Calculations on CoNi$_3$Si$_8$ in Cmmm, No. 65 (uniaxial [010] strain of +4.5%, laterally clamped) with DFT (PBEsol) yield a DOS within ~0.4 eV of E$_F$ of 0.233 states/eV per atom and a uniaxial stress σ (positive in tension) of 8.646 GPa.
With TPSS, we obtain for Hf$_4$AlN$_3$ in P6$_3$/mmc, No. 194 a DOS within ~0.4 eV of E$_F$ of 0.231 states/eV per atom.
Calculations on orthorhombic ReMo2TaS8 in Pmm2, orthorhombic ((010)-plane biaxial strain: -1%) with rev-vdW-DF2 yield a DOS within ~0.4 eV of E$_F$ of 0.429 states/eV per atom, a strain energy E$_s$ of 3.072 meV per atom and a half-trace of the in-plane stress tensor (compression negative) of -2.413 GPa.
With LAK, we obtain for PdAu in R$\bar{3}$m, No. 166 (remark: doubtful) a DOS within ~0.4 eV of E$_F$ of 0.556 states/eV per atom.
With DFT (PBE), we obtain for HfZrFe2Si2 in P-62m a DOS within ~0.4 eV of E$_F$ of 0.696 states/eV per atom, a near-E$_F$ spin polarization of 10.20 % and a largest single-site spin moment (m$_{max}$) of 0.839 μ_B.
With DFT-LDA, we obtain for the strontium hafnium ruthenium oxide Sr2HfRuO6 in No. 87 a DOS within ~0.4 eV of E$_F$ of 0.349 states/eV per atom and a near-E$_F$ spin polarization of -41.52 %.
Calculations on PtNiSi$_2$ in Pm, No. 6 (+3% [100]/[010] shear strain) with r2SCAN meta-GGA yield a DOS within ~0.4 eV of E$_F$ of 0.278 states/eV per atom, a strain energy E$_s$ of 3.559 meV per atom and a stress in shear of 2.771 GPa.
Calculations on MnAl$_6$ in Cmcm, No. 63 (+0.75% biaxial strain parallel to (001)) with DFT (PBE) yield a DOS within ~0.4 eV of E$_F$ of 0.343 states/eV per atom, a strain energy E$_s$ of 1.120 meV per atom and a half-trace of the in-plane stress tensor (compression negative) of 1.529 GPa.
Calculations on SnMo$_3$Te$_8$ in Pmm2, No. 25 with rVV10 yield a DOS within ~0.4 eV of E$_F$ of 0.452 states/eV per atom.
With r2SCAN meta-GGA, we obtain for Hf2VC3 in P2/m a DOS within ~0.4 eV of E$_F$ of 0.319 states/eV per atom.
Calculations on Ti$_3$WSi$_8$ in Amm2, No. 38 (keeping the Ti$_3$WAl$_8$ lattice) with DFT (PBE) yield a DOS within ~0.4 eV of E$_F$ of 0.697 states/eV per atom.
With r2SCAN meta-GGA, we obtain for SnSiGe$_2$ in Pm, No. 6 (-0.75% biaxial strain parallel to (100)) a DOS within ~0.4 eV of E$_F$ of 0.043 states/eV per atom, a strain energy E$_s$ of 1.483 meV per atom and a half-trace of the in-plane stress tensor (compression negative) of -1.152 GPa.
With PBE+D3(BJ), we obtain for InB$_2$As$_3$ in P$\bar{3}$m1, No. 164 (at a pressure of 4.5 GPa) a DOS within ~0.4 eV of E$_F$ of 0.355 states/eV per atom.
With optB88-vdW, we obtain for PtNi$_6$ in R$\bar{3}$m, No. 166 (spin-paired calculation) (remark: doubtful) a DOS within ~0.4 eV of E$_F$ of 2.095 states/eV per atom.
Calculations on BaSr$_2$Ge$_3$O$_9$ in P4/mmm, No. 123 (+4.5% biaxial strain parallel to (110)) with r2SCAN meta-GGA yield a DOS within ~0.4 eV of E$_F$ of 0.179 states/eV per atom, a strain energy E$_s$ of 52.26 meV per atom and a half-trace of the in-plane stress tensor (compression negative) of 15.29 GPa.
With rev-vdW-DF2, we obtain for W2MoNbS8 in P3m1 (at 4 GPa) a DOS within ~0.4 eV of E$_F$ of 0.190 states/eV per atom.
With r2SCAN meta-GGA, we obtain for NbMoN$_2$ in Pmma, No. 51 a DOS within ~0.4 eV of E$_F$ of 0.426 states/eV per atom.
With DFT (PBEsol), we obtain for hexagonal Mg2Ni in P6222 (-1.2% biaxial strain in the (10-10) plane) a DOS within ~0.4 eV of E$_F$ of 0.484 states/eV per atom, a strain energy E$_s$ of 2.213 meV per atom and a half-trace of the in-plane stress tensor (compression negative) of -1.831 GPa.
Calculations on CaHfPt$_{10}$ in P6/mmm, No. 191 with vdW-DF2 yield a DOS within ~0.4 eV of E$_F$ of 0.753 states/eV per atom.
With DFT (PBE), we obtain for Nb$_4$C$_3$Si in P6$_3$/mmc, No. 194 (uniaxial [0001] strain of -3%, laterally clamped) (remark: doubtful) a DOS within ~0.4 eV of E$_F$ of 0.350 states/eV per atom.
Calculations on Pt$_5$Pd$_2$NiSi$_8$ in Pm, No. 6 (+1.2% uniaxial deformation along [010]) with DFT (PBE) yield a DOS within ~0.4 eV of E$_F$ of 0.278 states/eV per atom, a strain energy E$_s$ of 0.865 meV per atom and a uniaxial stress σ (positive in tension) of 1.700 GPa.
Calculations on PbSiGe2 in P3m1 (on the lattice of SnSiGe2) with WC yield a DOS within ~0.4 eV of E$_F$ of 0.144 states/eV per atom.
Calculations on TaSiC$_2$ in Pm, No. 6 (+1% biaxial strain parallel to (001)) with DFT-LDA yield a DOS within ~0.4 eV of E$_F$ of 0.284 states/eV per atom, a strain energy E$_s$ of 2.589 meV per atom and a half-trace of the in-plane stress tensor (compression negative) of 3.975 GPa.
Calculations on W$_3$Mo$_5$N$_8$ in C2/m, No. 12 with r2SCAN meta-GGA (remark: doubtful: the cells may differ in a second way, such as a distortion that only some of them made, so their differences needn't come from the stated change) yield a DOS within ~0.4 eV of E$_F$ of 0.418 states/eV per atom and a relative energy vs. Cm ordering of 29.02 meV per atom.
Calculations on HfZrTa$_3$NbC$_6$ in Cm, No. 8 with r2SCAN+rVV10 yield a DOS within ~0.4 eV of E$_F$ of 0.286 states/eV per atom.
Calculations on MnSe$_2$ in Pa$\bar{3}$, No. 205 with DFT-LDA yield a DOS within ~0.4 eV of E$_F$ of 0.831 states/eV per atom, a near-E$_F$ spin polarization of -85.43 % and a largest single-site spin moment (m$_{max}$) of 1.086 μ_B. As measured, MnSe2 (cubic, Pa-3) has an ordered moment of 5 μB (for Mn, 4.2 K).
With rev-vdW-DF2, we obtain for MoS$_2$ in P2$_1$/m, No. 11 a DOS within ~0.4 eV of E$_F$ of 0.327 states/eV per atom.
With LAK, we obtain for RuCoSi$_4$ in R$\bar{3}$m, No. 166 (at a pressure of 16 GPa) a DOS within ~0.4 eV of E$_F$ of 0.336 states/eV per atom.
With DFT (PBE), we obtain for ReNb$_3$S$_4$Se$_4$ in P3m1, No. 156 a DOS within ~0.4 eV of E$_F$ of 0.692 states/eV per atom.
With r2SCAN meta-GGA, we obtain for Cr$_5$FeSe$_3$Te$_3$ in P3m1, No. 156 (-1.5% biaxial strain parallel to (0001)) a DOS within ~0.4 eV of E$_F$ of 0.607 states/eV per atom, a near-E$_F$ spin polarization of 7.79 % and a largest single-site spin moment (m$_{max}$) of 3.782 μ_B.
Calculations on NbMo2ReS8 in P-6m2 (-1.5% biaxial strain in the (0001) plane) with PBE+D3(BJ) yield a DOS within ~0.4 eV of E$_F$ of 0.401 states/eV per atom, a near-E$_F$ spin polarization of 9.72 %, a largest single-site spin moment (m$_{max}$) of 0.348 μ_B, a strain energy E$_s$ of 6.103 meV per atom and a half-trace of the in-plane stress tensor (compression negative) of -3.301 GPa.
Calculations on SnSi5C3Ge3 in P3m1 (+1% uniaxial strain along [0001]) with WC yield a DOS within ~0.4 eV of E$_F$ of 0.135 states/eV per atom.